| Crystal | Case | Theory | Remark | Result |
|---|---|---|---|---|
| BN/Al2Se3 heterobilayer with polar α-In2Se3-type Al2Se3 | √7×√7 on √3×√3 cells, rotated by 11°, the polar layer strained to fit, the polar layer's dipole towards BN, which lies on its fourfold side | HSE06 on r2SCAN+rVV10 geometries | not checked against measurements | valence band maximum relative to the vacuum above (at 0.37 of the way from Γ to K in the supercell's folded zone) -5.233 eV; contribution of layer 1 from the bottom to the valence band maximum 100 %; contribution of layer 2 from the bottom to the valence band maximum 0.00 %; conduction band minimum relative to the vacuum above (at M in the supercell's folded zone) -2.763 eV; contribution of layer 1 from the bottom to the conduction band minimum 99 %; contribution of layer 2 from the bottom to the conduction band minimum 1 % |
| AbA CaC configuration of single-layer WSSe atop single-layer MoSe2 with the Se face of the Se-W-S sandwich in contact | registry given bottom first, anions in caps, strained to a shared lattice constant a | HSE06 on r2SCAN+rVV10 geometries | not checked against measurements | valence band maximum at the Γ point with respect to the top-surface vacuum level -6.060 eV; contribution of layer 1 from the bottom to the valence band maximum 16 %; contribution of layer 2 from the bottom to the valence band maximum 84 %; CBM at 0.55 of Γ→K vs. vacuum (top surface) -4.309 eV; contribution of layer 1 from the bottom to the conduction band minimum 83 %; contribution of layer 2 from the bottom to the conduction band minimum 17 % |
| a parallel bilayer of ZrSe2 in AbC AbC stacking | sites lettered from the bottom, anions in capitals | HSE06 on r2SCAN+rVV10 geometries | not checked against measurements | valence band maximum at the Γ point with respect to the top-surface vacuum level -6.162 eV; contribution of layer 1 from the bottom to the valence band maximum 50 %; contribution of layer 2 from the bottom to the valence band maximum 50 %; vacuum-aligned CBM at M (top-side vacuum reference) -5.047 eV; contribution of layer 1 from the bottom to the conduction band minimum 50 %; contribution of layer 2 from the bottom to the conduction band minimum 50 % |
| a 5-layer stack of WS2 in AbA BcB CaC AbA BcB stacking | sites lettered from the bottom, anions in capitals | rev-vdW-DF2 | not checked against measurements | Ev vs. top-surface vacuum level -5.454 eV; CBM vs. vacuum (top surface) -4.418 eV |
| bilayer of α-In2Se3-type Ga2Se3 (fourfold side down) in AbBcA CbBaC stacking | registry given bottom first, anions in caps | HSE06 on r2SCAN+rVV10 geometries | not checked against measurements | top of the valence band at 0.32 of the distance from Γ to M referred to the vacuum level above -6.625 eV; contribution of layer 1 from the bottom to the valence band maximum 0.00 %; contribution of layer 2 from the bottom to the valence band maximum 100 %; conduction band edge at Γ with respect to the vacuum level above the slab -6.052 eV; contribution of layer 1 from the bottom to the conduction band minimum 96 %; contribution of layer 2 from the bottom to the conduction band minimum 4 % |
| polar AbA BcB configuration of parallel bilayer WSe2 | out-of-plane pressure of 0.5 GPa, stacking labeled bottom to top, anions in uppercase | HSE06 on r2SCAN+rVV10 geometries | not checked against measurements | valence band maximum at the Γ point with respect to the top-surface vacuum level -5.399 eV; contribution of layer 1 from the bottom to the valence band maximum 47 %; contribution of layer 2 from the bottom to the valence band maximum 53 %; CB edge position (K point) vs. top vacuum level -3.519 eV; contribution of layer 1 from the bottom to the conduction band minimum 100 %; contribution of layer 2 from the bottom to the conduction band minimum 0.00 % |
| a bilayer of WSSe (S-W-Se from the bottom) on MoSSe (Se-Mo-S from the bottom) in AbA CbC stacking | sites lettered from the bottom, anions in capitals, strained to a common lattice | rev-vdW-DF2 | not checked against measurements | Ev vs. top-surface vacuum level -4.795 eV; CBM vs. vacuum (top surface) -3.846 eV |
| 4-layer stack of InSe in AbbA CaaC AbbA BccB stacking | registry given bottom first, anions in caps | r2SCAN+rVV10 | not checked against measurements | VBM relative to the vacuum level above (at 0.11 of the way from Γ to K) -5.719 eV; contribution of layer 1 from the bottom to the valence band maximum 15 %; contribution of layer 2 from the bottom to the valence band maximum 36 %; contribution of layer 3 from the bottom to the valence band maximum 35 %; contribution of layer 4 from the bottom to the valence band maximum 15 %; conduction band edge at Γ with respect to the vacuum level above the slab -4.543 eV |
| antiparallel-stacked PtS2 bilayer in the AbC AcB configuration | out-of-plane pressure of 2 GPa, stacking labeled bottom to top, anions in uppercase | r2SCAN+rVV10 | not checked against measurements | VBM relative to the vacuum level above (at 0.23 of the way from Γ to K) -5.944 eV; contribution of layer 1 from the bottom to the valence band maximum 55 %; contribution of layer 2 from the bottom to the valence band maximum 45 %; CB minimum w.r.t. the vacuum above the top surface (k at 0.50 of Γ→M) -4.737 eV; contribution of layer 1 from the bottom to the conduction band minimum 41 %; contribution of layer 2 from the bottom to the conduction band minimum 59 % |
| 5-layer stack of MoS2 in AbA BcB CbC BaB AcA stacking | registry given bottom first, anions in caps | optB86b-vdW | not checked against measurements | Ev vs. top-surface vacuum level -5.590 eV; CBM vs. vacuum (top surface) -4.638 eV |
| a parallel bilayer of HfSe2 in AbC AbC stacking | sites lettered from the bottom, anions in capitals | LDA | not checked against measurements | Ev vs. top-surface vacuum level -5.529 eV; CBM vs. vacuum (top surface) -5.336 eV |
| 2L-WS2 on 1L-MoS2 (AbA CaC AbA stacking) | registry given bottom first, anions in caps, strained to a shared lattice constant a | rev-vdW-DF2 | not checked against measurements | Ev vs. top-surface vacuum level -5.483 eV; CBM vs. vacuum (top surface) -4.399 eV |
| double-layer α-In2Se3 with an AbBcA lower layer (4-fold side down) and a BaCcB upper layer (4-fold side up) | registry given bottom first, anions in caps | HSE06 on r2SCAN+rVV10 geometries | not checked against measurements; a layer's own planes slip at some shifts, so it may keep its form only by symmetry | top of the valence band at 0.30 of the distance from Γ to M referred to the vacuum level above -5.498 eV; contribution of layer 1 from the bottom to the valence band maximum 54 %; contribution of layer 2 from the bottom to the valence band maximum 46 %; conduction band edge at Γ with respect to the vacuum level above the slab -4.128 eV; contribution of layer 1 from the bottom to the conduction band minimum 49 %; contribution of layer 2 from the bottom to the conduction band minimum 51 % |
| SnS-structured monolayer GeSe | ε_zigzag = +2%, armchair axis fixed, relaxed from a polar configuration | LDA | not checked against measurements | Ev vs. top-surface vacuum level -4.659 eV; CBM vs. vacuum (top surface) -3.741 eV |
| a 4-layer stack of H-MoTe2 in AbA BcB CbC AcA stacking | sites lettered from the bottom, anions in capitals | rev-vdW-DF2 with spin-orbit coupling | not checked against measurements | valence band maximum at the Γ point with respect to the top-surface vacuum level -4.899 eV; contribution of layer 1 from the bottom to the valence band maximum 7 %; contribution of layer 2 from the bottom to the valence band maximum 43 %; contribution of layer 3 from the bottom to the valence band maximum 43 %; contribution of layer 4 from the bottom to the valence band maximum 7 %; CBM at 0.60 of Γ→K vs. vacuum (top surface) -4.095 eV |
| SnS-structured monolayer SnTe | under +2% biaxial strain, relaxed from a polar initial structure | PBEsol | not checked against measurements | Ev vs. top-surface vacuum level -4.258 eV; CBM vs. vacuum (top surface) -3.552 eV |
| 2L-WSe2 on 1L-MoSe2 (AbA CaC AbA stacking) | registry given bottom first, anions in caps, strained to a shared lattice constant a | optB86b-vdW | not checked against measurements | Ev vs. top-surface vacuum level -5.143 eV; CBM vs. vacuum (top surface) -4.020 eV |
| AbA-CaC-stacked bilayer of Janus H-WSTe (Te-W-S, bottom to top) on MoSe2 | registry given bottom first, anions in caps, strained to a shared lattice constant a | optB86b-vdW | not checked against measurements | Ev vs. top-surface vacuum level -5.960 eV; CBM vs. vacuum (top surface) -5.277 eV |
| stack of α-In2Se3-type In2S3 (fourfold side down), α-In2Se3-type In2S3 (fourfold side down) and α-In2Se3-type In2S3 (fourfold side up) (bottom to top) in AbBcA BcCaB CbAaC stacking | registry given bottom first, anions in caps | optB86b-vdW | not checked against measurements; rough, as the gap is nearly or fully closed | Ev vs. top-surface vacuum level -5.563 eV; CBM vs. vacuum (top surface) -5.574 eV |
| SnS-structured monolayer GeS | ε_zigzag = -2%, armchair axis fixed, relaxed from a polar configuration | PBEsol with spin-orbit coupling | not checked against measurements | valence band maximum relative to the vacuum above (at 0.80 of the way from Γ to X) -4.421 eV; CBM at 0.80 of Γ→Y vs. vacuum (top surface) -3.453 eV |
| MoS2 monolayer on a polar α-In2Se3 monolayer | √7×√7 on 2×2 cells, rotated by 19°, the polar layer strained to fit, the polar layer's dipole towards MoS2, which lies on its fourfold side | rev-vdW-DF2 | not checked against measurements | Ev vs. top-surface vacuum level -5.570 eV; CBM vs. vacuum (top surface) -4.791 eV |
| PtSe2 monolayer on a polar CuInP2Se6 monolayer | √3×√3/1×1 supercell, twist angle 30°, polar layer strained to match, its polarization pointing toward PtSe2, which is on its Cu side | rev-vdW-DF2 with spin-orbit coupling | not checked against measurements | valence band maximum relative to the vacuum above (at Γ in the supercell's folded zone) -5.687 eV; contribution of layer 1 from the bottom to the valence band maximum 12 %; contribution of layer 2 from the bottom to the valence band maximum 88 %; conduction band edge Ec at the supercell Γ point with respect to the vacuum above the slab -4.756 eV; contribution of layer 1 from the bottom to the conduction band minimum 93 %; contribution of layer 2 from the bottom to the conduction band minimum 7 % |
| AbA BaB configuration of single-layer MoSSe atop single-layer MoSe2 with the S face of the S-Mo-Se sandwich in contact | registry given bottom first, anions in caps, strained to a shared lattice constant a | rev-vdW-DF2 | not checked against measurements | Ev vs. top-surface vacuum level -4.823 eV; CBM vs. vacuum (top surface) -3.999 eV |
| AbbA BcA-stacked parallel PtSe2-on-GaSe heterobilayer | registry given bottom first, anions in caps, strained to a shared lattice constant a | LDA | not checked against measurements | Ev vs. top-surface vacuum level -5.568 eV; CBM vs. vacuum (top surface) -4.507 eV |
| WS2/Al2Se3 heterobilayer with polar α-In2Se3-type Al2Se3 | 2×2/√3×√3 stacking, 30° rotation, mismatch taken up by the polar layer, its sixfold-coordinated side facing WS2 and its dipole pointing away | optB86b-vdW | not checked against measurements | Ev vs. top-surface vacuum level -5.892 eV; CBM vs. vacuum (top surface) -4.928 eV |
| a CuInP2S6-type monolayer of CuInP2S6 | at +2% biaxial strain, relaxed from a polar start, dipole pointing up | PBEsol with spin-orbit coupling | not checked against measurements | VB edge position at K relative to E_vac on the upper side -5.900 eV; conduction band edge at Γ with respect to the vacuum level above the slab -4.366 eV |
| 4-layer-thick MoSe2 sheet with an AbA-BcB-CaC-AbA stacking arrangement | registry given bottom first, anions in caps | optB86b-vdW | not checked against measurements | Ev vs. top-surface vacuum level -5.268 eV; CBM vs. vacuum (top surface) -4.317 eV |
| monolayer AlTe in the GaSe structure on polar monolayer α-In2Se3 | 1×1 on 1×1 cells, the polar layer strained to fit, the polar layer's dipole away from GaSe-type AlTe, which lies on its sixfold side | HSE06 on r2SCAN+rVV10 geometries | not checked against measurements | VBM relative to the vacuum level above (at 0.27 of the way from Γ to K) -5.684 eV; contribution of layer 1 from the bottom to the valence band maximum 11 %; contribution of layer 2 from the bottom to the valence band maximum 89 %; conduction band edge at Γ with respect to the vacuum level above the slab -5.175 eV; contribution of layer 1 from the bottom to the conduction band minimum 88 %; contribution of layer 2 from the bottom to the conduction band minimum 12 % |
| a bilayer of α-In2Se3-type Ga2S3 (fourfold side down) in AbBcA BcCaB stacking | sites lettered from the bottom, anions in capitals | LDA | not checked against measurements | Ev vs. top-surface vacuum level -6.925 eV; CBM vs. vacuum (top surface) -6.645 eV |
| an antiparallel bilayer of HfS2 in AbC AcB stacking | sites lettered from the bottom, anions in capitals | LDA | not checked against measurements | Ev vs. top-surface vacuum level -6.322 eV; CBM vs. vacuum (top surface) -5.448 eV |
| 4-layer stack of GaS in AbbA BccB CaaC AbbA stacking | registry given bottom first, anions in caps | rev-vdW-DF2 | not checked against measurements | Ev vs. top-surface vacuum level -5.941 eV; CBM vs. vacuum (top surface) -4.198 eV |
| an antiparallel bilayer of SnS2 in AbC AcB stacking | at -4% biaxial strain, sites lettered from the bottom, anions in capitals | LDA | not checked against measurements | Ev vs. top-surface vacuum level -6.418 eV; CBM vs. vacuum (top surface) -5.298 eV |